Relaxed structures from a DFT study of N on Si's site at the Si core of the Frank partial of vacancy type in SiC (P63mc)

They can include metastable forms and reference structures, such as a clean host or a free molecule. Learned potentials proposed many of the starting structures, and made any amorphous part.

The defect in the dipole's cell (C360NSi359, charge +1), relaxed in r2SCAN:
720
Lattice="15.9459 -19.0004 0.0069 16.0182 19.0004 0.1043 0 0 12.3107" pbc="T T T"
Si 21.266 -10.884 0.045
C 15.936 -9.075 0.032
Si 19.475 -8.434 0.05
C 21.254 -8.994 0.054
Si 24.799 -8.037 0.066
C 14.196 -6.49 0.051
C 19.483 -6.544 0.072
Si 15.981 -5.932 0.068
Si 21.238 -5.864 0.075
C 16.03 -4.06 0.103
C 21.255 -3.993 0.095
C 10.709 -3.71 0.067
Si 17.792 -3.442 0.107
Si 12.548 -3.338 0.102
C 17.871 -1.565 0.143
Si 21.346 -0.942 0.138
C 8.99 2.864 0.12
C 19.491 3.422 0.147
Si 21.243 4.002 0.114
Si 16.029 4.059 0.149
C 10.69 5.605 0.116
Si 7.119 5.747 0.067
C 21.28 5.847 0.108
C 16.012 5.931 0.121
Si 12.458 6.377 0.118
Si 17.77 6.574 0.112
C 7.129 7.656 0.066
C 12.469 8.256 0.097
C 17.77 8.464 0.091
Si 10.66 8.684 0.088
Si 15.991 9.081 0.091
C 10.663 10.567 0.068
C 12.692 -1.512 0.184
Si 10.98 -0.872 0.234
Si 16.128 -0.938 0.155
C 16.125 0.929 0.186
C 21.222 0.899 0.24
Si 14.385 1.55 0.204
Si 19.477 1.558 0.185
C 14.295 3.41 0.16
Si 10.734 3.746 0.153
C 11.045 0.917 0.292
Si 9.223 1.023 0.398
Si 6.355 0.23 1.224
C 4.492 -0.358 1.347
C 7.998 -3.32 1.407
C 2.627 -2.902 1.447
Si 4.456 -2.306 1.42
Si 0.79 0.325 1.429
C 16.785 -16.752 1.472
C 18.62 -14.2 1.521
C 13.234 -14.04 1.504
Si 15.035 -13.488 1.516
Si 20.409 -13.517 1.549
C 15.042 -11.571 1.545
C 9.725 -11.117 1.52
Si 13.286 -10.826 1.539
C 7.945 -8.395 1.504
Si 11.514 -8.152 1.541
C 6.165 -5.678 1.478
Si 7.97 -5.226 1.464
C 30.89 -0.304 1.545
Si 27.146 0.572 1.542
C 6.35 2.285 1.48
Si 2.667 2.878 1.471
C 20.403 -11.586 1.575
Si 18.61 -10.996 1.563
C 18.6 -9.095 1.582
C 13.266 -8.934 1.557
C 23.926 -8.743 1.603
Si 16.831 -8.458 1.578
Si 22.121 -8.302 1.597
C 16.845 -6.568 1.604
C 22.121 -6.43 1.611
C 11.519 -6.269 1.558
Si 18.61 -5.94 1.614
Si 13.338 -5.835 1.592
Si 23.869 -5.701 1.603
C 18.645 -4.064 1.641
C 13.397 -3.985 1.637
C 23.849 -3.873 1.604
Si 15.18 -3.421 1.647
Si 20.394 -3.413 1.641
Si 9.816 -3.013 1.609
Si 25.492 -2.94 1.597
C 29.106 -2.927 1.574
Si 24.189 -1.053 1.623
C 27.373 2.527 1.568
Si 29.199 3.028 1.58
Si 8.039 3.308 1.633
Si 23.917 3.712 1.603
C 8.031 5.219 1.619
C 23.939 5.577 1.617
Si 25.756 5.983 1.608
Si 9.778 6.098 1.647
Si 20.415 6.508 1.643
C 9.798 7.983 1.629
Si 7.983 8.376 1.607
C 15.124 8.424 1.634
C 20.42 8.386 1.623
Si 23.997 8.716 1.613
Si 13.329 8.944 1.632
Si 18.656 9.078 1.626
C 13.319 10.845 1.61
C 18.643 10.975 1.608
Si 11.51 11.303 1.605
Si 22.203 11.413 1.604
Si 16.858 11.635 1.606
C 11.494 13.222 1.595
C 16.841 13.557 1.586
Si 13.217 14.092 1.586
Si 18.639 14.174 1.579
Si 14.97 16.757 1.56
C 15.277 -1.555 1.694
C 20.484 -1.546 1.677
Si 13.548 -0.917 1.721
Si 18.722 -0.946 1.687
C 25.097 0.609 1.672
C 18.693 0.927 1.739
Si 16.947 1.563 1.727
C 11.681 3.321 1.704
C 22.092 3.338 1.677
C 16.898 3.438 1.692
Si 13.409 3.991 1.695
Si 18.637 4.062 1.684
C 13.373 5.842 1.662
C 18.643 5.931 1.656
Si 15.125 6.539 1.657
C 9.95 -1.181 1.802
C 13.57 0.925 1.754
Si 11.828 1.506 1.806
Si 21.847 1.582 1.777
C 8.765 -0.07 2.046
C 7.282 -0.56 2.611
Si 7.18 -2.511 2.901
Si 3.567 0.306 2.919
C 14.048 -16.688 3.01
Si 15.881 -16.095 3.017
C 15.917 -14.171 3.05
Si 12.38 -13.308 3.048
Si 8.847 -7.854 3.042
C 8.832 -5.954 3.02
Si 5.313 -4.948 3.009
C 5.345 -3.004 2.969
C 1.717 -0.324 2.958
N 24.687 1.321 3.038
C 3.588 2.238 3.001
Si 5.406 2.908 3.028
Si 17.717 -13.555 3.064
C 17.719 -11.636 3.095
C 12.379 -11.394 3.072
Si 15.945 -10.969 3.088
Si 21.267 -10.883 3.123
Si 10.635 -10.578 3.062
C 15.937 -9.074 3.109
C 21.255 -8.992 3.131
C 10.599 -8.687 3.072
Si 14.179 -8.368 3.102
Si 19.475 -8.435 3.127
Si 24.799 -8.036 3.143
C 14.196 -6.49 3.128
C 19.482 -6.545 3.149
C 24.8 -6.16 3.141
Si 15.981 -5.932 3.146
Si 10.66 -5.574 3.096
Si 26.519 -5.256 3.138
C 10.709 -3.71 3.145
Si 22.993 -3.32 3.147
C 26.488 -3.316 3.132
Si 28.159 -2.325 3.108
C 23.134 -1.43 3.135
C 28.066 -0.255 3.054
Si 29.967 0.362 3.08
C 24.755 2.869 3.099
Si 26.566 3.303 3.118
C 5.385 4.872 3.081
C 26.59 5.223 3.142
Si 7.119 5.747 3.145
Si 23.086 6.311 3.145
C 7.129 7.656 3.144
C 23.081 8.187 3.148
C 10.663 10.568 3.145
C 21.306 10.841 3.145
C 15.975 10.983 3.149
Si 14.175 11.555 3.145
Si 19.54 11.586 3.143
C 14.147 13.498 3.127
C 19.529 13.505 3.122
Si 15.929 14.19 3.122
C 15.901 16.119 3.101
Si 17.727 16.751 3.088
Si 21.237 -5.867 3.153
C 16.03 -4.06 3.181
C 21.254 -3.998 3.173
Si 17.792 -3.442 3.186
Si 12.547 -3.338 3.18
C 17.872 -1.566 3.223
Si 16.129 -0.939 3.235
Si 21.356 -0.943 3.219
C 8.99 2.864 3.197
C 14.296 3.41 3.238
C 19.499 3.42 3.226
Si 10.734 3.746 3.231
Si 21.251 3.995 3.243
Si 16.031 4.059 3.228
C 10.69 5.605 3.194
C 21.283 5.842 3.18
C 16.012 5.931 3.199
Si 12.457 6.377 3.196
Si 17.77 6.574 3.192
C 12.469 8.256 3.175
C 17.77 8.463 3.168
Si 10.66 8.684 3.165
Si 21.326 8.952 3.157
Si 15.991 9.081 3.169
C 12.691 -1.513 3.262
Si 10.98 -0.872 3.312
C 16.127 0.928 3.266
C 21.341 0.901 3.345
Si 14.387 1.55 3.283
Si 19.527 1.556 3.286
C 11.044 0.917 3.37
Si 9.223 1.023 3.476
Si 6.355 0.23 4.302
C 25.252 0.575 4.303
C 4.491 -0.357 4.425
Si 7.97 -5.226 4.541
C 7.998 -3.32 4.485
C 2.626 -2.901 4.525
Si 4.456 -2.306 4.497
Si 0.791 0.326 4.507
Si 2.668 2.879 4.549
C 16.786 -16.752 4.55
C 18.62 -14.199 4.599
C 13.238 -14.035 4.582
Si 15.037 -13.485 4.593
Si 20.409 -13.517 4.627
C 15.043 -11.569 4.621
C 9.73 -11.111 4.599
Si 18.61 -10.996 4.641
Si 13.286 -10.825 4.615
C 13.266 -8.934 4.632
C 7.945 -8.394 4.58
Si 11.514 -8.151 4.617
C 11.519 -6.269 4.634
C 6.164 -5.677 4.556
Si 24.228 -1.049 4.595
C 30.892 -0.303 4.621
Si 27.201 0.562 4.552
C 6.35 2.285 4.558
Si 14.972 16.757 4.637
C 20.403 -11.586 4.653
C 18.6 -9.095 4.66
C 23.927 -8.743 4.68
Si 16.831 -8.458 4.655
Si 22.121 -8.302 4.675
C 16.845 -6.567 4.681
C 22.122 -6.43 4.689
Si 18.61 -5.939 4.691
Si 13.338 -5.835 4.669
Si 23.871 -5.702 4.683
C 18.647 -4.063 4.718
C 13.397 -3.985 4.715
C 23.855 -3.875 4.681
Si 15.18 -3.421 4.725
Si 20.396 -3.407 4.719
Si 9.816 -3.013 4.687
Si 25.5 -2.943 4.676
C 29.108 -2.927 4.65
C 27.388 2.531 4.65
Si 29.205 3.033 4.66
Si 8.039 3.308 4.71
Si 23.898 3.745 4.651
C 8.031 5.219 4.696
C 23.946 5.605 4.656
C 13.373 5.842 4.739
C 18.645 5.93 4.732
Si 25.76 5.991 4.684
Si 9.778 6.098 4.724
Si 15.125 6.539 4.734
Si 20.418 6.506 4.721
C 9.798 7.983 4.707
Si 7.983 8.376 4.684
C 15.124 8.424 4.712
C 20.421 8.385 4.698
Si 23.998 8.717 4.687
Si 13.329 8.944 4.709
Si 18.657 9.078 4.702
C 13.319 10.845 4.688
C 18.643 10.975 4.685
Si 11.51 11.304 4.681
Si 22.203 11.413 4.681
Si 16.858 11.635 4.683
C 11.495 13.223 4.669
C 16.841 13.557 4.664
Si 13.217 14.092 4.663
Si 18.639 14.174 4.656
C 15.277 -1.555 4.771
C 20.49 -1.541 4.755
Si 13.548 -0.918 4.799
Si 18.731 -0.948 4.766
C 13.57 0.925 4.831
C 18.716 0.922 4.814
Si 16.963 1.563 4.799
C 11.681 3.321 4.782
C 22.101 3.345 4.76
C 16.9 3.437 4.768
Si 13.41 3.991 4.772
Si 18.641 4.058 4.768
C 9.949 -1.181 4.879
Si 11.828 1.506 4.884
Si 22.208 1.507 4.947
C 8.764 -0.07 5.124
C 7.282 -0.56 5.689
Si 24.486 1.291 5.901
C 5.345 -3.004 6.047
Si 7.18 -2.511 5.979
C 1.716 -0.324 6.036
Si 3.566 0.306 5.998
C 14.047 -16.689 6.089
Si 15.88 -16.096 6.096
C 15.916 -14.171 6.127
Si 17.716 -13.555 6.142
Si 12.389 -13.296 6.126
Si 10.639 -10.573 6.14
C 10.6 -8.682 6.149
Si 8.847 -7.853 6.119
C 8.832 -5.954 6.098
Si 5.313 -4.948 6.087
C 28.05 -0.263 6.124
C 3.588 2.238 6.08
Si 5.406 2.908 6.106
C 17.719 -11.636 6.172
C 12.386 -11.385 6.151
Si 15.945 -10.969 6.166
Si 21.266 -10.884 6.2
C 15.937 -9.074 6.187
C 21.254 -8.994 6.208
Si 14.179 -8.368 6.179
Si 19.475 -8.434 6.205
Si 24.799 -8.037 6.221
C 14.196 -6.49 6.205
C 19.483 -6.544 6.226
C 24.801 -6.164 6.22
Si 15.981 -5.932 6.223
Si 21.238 -5.864 6.23
Si 10.66 -5.574 6.173
Si 26.521 -5.262 6.215
C 21.257 -3.993 6.248
C 10.709 -3.71 6.222
Si 22.995 -3.307 6.214
C 26.49 -3.327 6.209
Si 28.157 -2.328 6.184
C 23.161 -1.405 6.188
Si 29.962 0.36 6.156
C 24.712 3.095 6.188
Si 26.558 3.33 6.198
C 5.385 4.872 6.158
C 26.608 5.246 6.219
Si 7.119 5.747 6.222
Si 23.083 6.312 6.214
C 7.129 7.656 6.221
C 23.082 8.189 6.222
C 17.77 8.463 6.245
Si 10.66 8.684 6.243
Si 21.326 8.952 6.233
Si 15.992 9.081 6.246
C 10.664 10.567 6.222
C 21.306 10.842 6.222
C 15.975 10.983 6.226
Si 14.174 11.555 6.223
Si 19.539 11.586 6.22
C 14.146 13.498 6.205
C 19.528 13.506 6.2
Si 15.928 14.19 6.2
C 15.901 16.12 6.179
Si 17.727 16.751 6.166
C 16.031 -4.06 6.258
Si 17.793 -3.441 6.263
Si 12.547 -3.339 6.257
C 17.874 -1.565 6.3
C 12.691 -1.513 6.339
Si 16.132 -0.938 6.311
Si 21.362 -0.915 6.301
C 16.134 0.929 6.338
C 8.99 2.864 6.275
C 14.297 3.409 6.315
C 19.498 3.42 6.304
Si 10.734 3.746 6.309
Si 21.255 3.985 6.298
Si 16.032 4.058 6.305
C 10.69 5.605 6.271
C 21.282 5.842 6.257
C 16.013 5.93 6.276
Si 12.458 6.377 6.274
Si 17.771 6.573 6.268
C 12.469 8.256 6.252
Si 10.979 -0.872 6.389
C 11.044 0.917 6.447
C 21.284 0.916 6.434
Si 14.392 1.55 6.357
Si 19.549 1.552 6.369
Si 9.222 1.023 6.553
Si 6.354 0.23 7.38
C 4.49 -0.358 7.503
C 25.264 0.455 7.5
C 16.784 -16.752 7.629
C 6.164 -5.677 7.633
Si 7.97 -5.226 7.619
C 7.998 -3.32 7.563
C 2.626 -2.901 7.603
Si 4.456 -2.306 7.576
Si 0.787 0.325 7.585
Si 27.191 0.534 7.644
C 6.35 2.285 7.636
Si 2.667 2.878 7.627
C 18.62 -14.2 7.677
C 13.237 -14.037 7.66
Si 15.036 -13.487 7.671
Si 20.409 -13.518 7.704
C 15.044 -11.57 7.699
C 20.403 -11.587 7.73
C 9.733 -11.102 7.676
Si 18.61 -10.996 7.718
Si 13.289 -10.822 7.693
C 18.6 -9.095 7.737
C 13.266 -8.932 7.711
Si 16.831 -8.458 7.733
C 7.945 -8.393 7.657
Si 11.514 -8.149 7.695
C 11.519 -6.268 7.712
Si 13.339 -5.834 7.747
C 29.106 -2.928 7.729
Si 24.23 -1.108 7.699
C 30.885 -0.304 7.701
C 27.37 2.521 7.725
Si 29.194 3.028 7.736
Si 23.885 3.8 7.739
C 23.938 5.642 7.749
C 11.494 13.22 7.748
C 16.84 13.557 7.742
Si 13.216 14.092 7.741
Si 18.638 14.174 7.734
Si 14.969 16.757 7.716
C 23.926 -8.744 7.758
Si 22.119 -8.305 7.752
C 16.845 -6.568 7.759
C 22.119 -6.434 7.766
Si 18.61 -5.939 7.768
Si 23.865 -5.707 7.759
C 18.648 -4.063 7.795
C 13.398 -3.985 7.792
C 23.842 -3.884 7.756
Si 15.181 -3.42 7.802
Si 20.397 -3.406 7.795
Si 9.816 -3.013 7.765
Si 25.498 -2.976 7.753
C 15.277 -1.555 7.847
C 20.493 -1.543 7.832
Si 18.732 -0.94 7.842
Si 8.039 3.308 7.788
C 16.898 3.438 7.845
C 22.098 3.355 7.84
Si 13.41 3.991 7.849
Si 18.641 4.058 7.838
C 8.031 5.219 7.774
C 13.373 5.842 7.817
C 18.644 5.931 7.809
Si 25.761 6.003 7.76
Si 9.778 6.098 7.802
Si 15.125 6.538 7.811
Si 20.418 6.509 7.794
C 9.799 7.983 7.784
Si 7.983 8.376 7.762
C 15.125 8.424 7.789
C 20.421 8.388 7.776
Si 23.997 8.719 7.764
Si 13.329 8.944 7.787
Si 18.657 9.079 7.78
C 13.319 10.845 7.765
C 18.642 10.976 7.763
Si 11.511 11.302 7.759
Si 22.203 11.414 7.758
Si 16.858 11.635 7.761
Si 13.548 -0.917 7.875
C 13.57 0.925 7.905
C 18.699 0.926 7.891
Si 16.959 1.562 7.878
C 11.681 3.321 7.859
C 9.95 -1.181 7.957
Si 11.828 1.506 7.96
Si 22.17 1.512 8.022
C 8.764 -0.071 8.201
C 7.282 -0.56 8.766
Si 24.472 1.273 9.005
C 5.345 -3.005 9.125
Si 7.18 -2.511 9.056
C 1.712 -0.324 9.115
Si 3.564 0.305 9.076
C 14.041 -16.691 9.166
Si 15.876 -16.097 9.173
C 15.915 -14.172 9.205
Si 17.716 -13.555 9.22
Si 12.387 -13.297 9.202
C 12.385 -11.385 9.228
Si 15.945 -10.969 9.244
Si 10.64 -10.57 9.218
C 10.6 -8.681 9.228
Si 8.846 -7.854 9.198
C 8.832 -5.955 9.176
Si 5.313 -4.948 9.165
C 28.045 -0.266 9.214
Si 29.955 0.359 9.239
C 3.587 2.237 9.157
Si 5.406 2.908 9.183
C 5.385 4.872 9.236
Si 17.725 16.751 9.244
C 17.719 -11.636 9.25
Si 21.266 -10.884 9.278
C 15.936 -9.074 9.265
C 21.254 -8.994 9.286
Si 14.179 -8.367 9.258
Si 19.474 -8.435 9.282
Si 24.798 -8.038 9.299
C 14.196 -6.49 9.283
C 19.482 -6.545 9.304
C 24.798 -6.163 9.298
Si 15.981 -5.932 9.301
Si 21.236 -5.867 9.307
Si 10.66 -5.575 9.251
Si 26.52 -5.266 9.295
C 16.03 -4.06 9.335
C 21.254 -3.998 9.326
C 10.709 -3.71 9.3
Si 17.793 -3.442 9.339
Si 12.548 -3.338 9.335
Si 22.991 -3.315 9.296
C 26.49 -3.334 9.29
Si 28.154 -2.33 9.265
C 23.159 -1.413 9.277
C 24.702 3.087 9.258
Si 26.551 3.324 9.272
C 26.604 5.244 9.295
C 10.69 5.605 9.349
Si 7.119 5.747 9.3
C 21.279 5.85 9.336
Si 23.078 6.331 9.296
Si 17.771 6.574 9.344
C 7.129 7.656 9.299
C 23.079 8.201 9.303
C 12.469 8.255 9.33
C 17.771 8.464 9.323
Si 10.66 8.684 9.321
Si 21.324 8.956 9.311
Si 15.992 9.081 9.324
C 10.663 10.568 9.301
C 21.305 10.844 9.3
C 15.974 10.983 9.304
Si 14.174 11.556 9.301
Si 19.539 11.587 9.298
C 14.145 13.499 9.284
C 19.528 13.506 9.277
Si 15.927 14.19 9.278
C 15.898 16.12 9.258
C 17.872 -1.567 9.374
C 12.692 -1.512 9.416
Si 16.129 -0.938 9.387
Si 21.36 -0.918 9.377
C 16.123 0.928 9.414
Si 14.385 1.55 9.434
Si 19.535 1.553 9.437
C 8.99 2.864 9.353
C 14.295 3.41 9.392
C 19.494 3.422 9.382
Si 10.734 3.746 9.386
Si 21.247 3.994 9.366
Si 16.03 4.059 9.38
C 16.013 5.931 9.354
Si 12.458 6.376 9.351
Si 10.98 -0.872 9.466
C 11.045 0.917 9.524
C 21.271 0.914 9.519
Si 9.223 1.023 9.63
Si 6.355 0.23 10.457
C 7.998 -3.32 10.64
C 4.491 -0.358 10.58
C 16.782 -16.753 10.706
C 13.235 -14.038 10.737
Si 15.035 -13.488 10.748
C 7.944 -8.395 10.738
C 6.164 -5.677 10.711
Si 7.97 -5.226 10.697
C 2.626 -2.902 10.68
Si 4.456 -2.306 10.653
Si 0.784 0.325 10.665
C 25.249 0.462 10.658
Si 27.177 0.535 10.741
C 6.35 2.285 10.713
Si 2.666 2.878 10.704
C 18.619 -14.2 10.755
Si 20.408 -13.518 10.782
C 15.043 -11.57 10.777
C 20.403 -11.587 10.808
C 9.733 -11.103 10.752
Si 18.609 -10.996 10.796
Si 13.288 -10.823 10.771
C 18.599 -9.095 10.815
C 13.266 -8.932 10.789
C 23.926 -8.744 10.836
Si 16.83 -8.458 10.811
Si 22.119 -8.305 10.83
Si 11.514 -8.151 10.774
C 16.844 -6.568 10.837
C 22.118 -6.434 10.844
C 11.519 -6.269 10.791
Si 18.61 -5.94 10.846
Si 13.339 -5.834 10.825
Si 23.864 -5.707 10.838
C 23.84 -3.883 10.838
Si 9.816 -3.013 10.842
Si 25.495 -2.976 10.831
C 29.102 -2.926 10.811
Si 24.225 -1.107 10.797
C 30.875 -0.304 10.784
C 27.367 2.52 10.803
Si 29.191 3.027 10.813
Si 23.884 3.804 10.809
C 23.937 5.643 10.825
Si 25.76 6.002 10.837
Si 7.983 8.376 10.84
Si 23.997 8.716 10.846
C 13.319 10.845 10.843
C 18.643 10.976 10.841
Si 11.51 11.302 10.839
Si 22.203 11.413 10.837
Si 16.858 11.635 10.839
C 11.493 13.221 10.829
C 16.84 13.557 10.819
Si 13.215 14.092 10.821
Si 18.638 14.174 10.812
Si 14.966 16.757 10.796
C 18.646 -4.064 10.873
C 13.397 -3.985 10.87
Si 15.181 -3.42 10.88
Si 20.395 -3.411 10.871
C 15.277 -1.555 10.925
C 20.486 -1.548 10.906
Si 18.724 -0.946 10.916
Si 8.039 3.307 10.866
C 11.681 3.321 10.937
C 16.895 3.439 10.923
C 22.093 3.364 10.91
Si 13.409 3.991 10.927
Si 18.635 4.062 10.911
C 8.031 5.219 10.852
C 13.373 5.842 10.895
C 18.643 5.933 10.888
Si 9.778 6.098 10.88
Si 15.125 6.539 10.889
Si 20.417 6.511 10.871
C 9.798 7.983 10.862
C 15.124 8.424 10.867
C 20.421 8.389 10.856
Si 13.329 8.944 10.865
Si 18.657 9.079 10.858
C 9.95 -1.181 11.035
Si 13.548 -0.917 10.953
C 13.569 0.926 10.985
C 18.679 0.922 10.957
Si 11.828 1.506 11.038
Si 16.942 1.563 10.951
Si 22.164 1.525 11.08
C 8.765 -0.07 11.279
C 7.283 -0.56 11.844
Si 7.18 -2.511 12.134
Si 24.436 1.305 12.131
C 14.041 -16.69 12.243
Si 5.313 -4.949 12.242
C 5.345 -3.005 12.202
C 1.716 -0.324 12.191
Si 3.566 0.305 12.152
C 3.587 2.237 12.234
Si 15.877 -16.097 12.25
C 15.914 -14.173 12.283
Si 17.715 -13.556 12.297
Si 12.387 -13.298 12.28
C 17.718 -11.636 12.328
C 12.384 -11.387 12.306
Si 15.944 -10.97 12.322
Si 10.637 -10.576 12.297
C 10.6 -8.685 12.307
Si 14.179 -8.369 12.336
Si 8.847 -7.854 12.276
C 8.832 -5.954 12.254
Si 10.66 -5.574 12.329
Si 28.146 -2.328 12.347
C 28.004 -0.263 12.312
Si 29.948 0.361 12.327
Si 5.406 2.908 12.261
C 24.705 3.101 12.327
Si 26.556 3.326 12.346
C 5.385 4.872 12.314
C 15.9 16.119 12.334
Si 17.726 16.751 12.321
C 24.799 -6.164 12.376
Si 26.518 -5.262 12.375
Si 22.994 -3.306 12.379
C 26.483 -3.328 12.371
C 23.156 -1.394 12.37
C 26.605 5.243 12.372
Si 23.086 6.305 12.385
C 23.083 8.183 12.388
Si 21.326 8.95 12.392
C 21.306 10.84 12.378
C 15.975 10.983 12.382
Si 14.174 11.555 12.378
Si 19.54 11.585 12.376
C 14.146 13.498 12.361
C 19.529 13.505 12.355
Si 15.928 14.19 12.355
